Calculated properties

cubic perovskite strontium germanate | r²SCAN | C66: 159 GPa
beta-gallium oxide [C2/m] | r²SCAN | C66: 97.6 GPa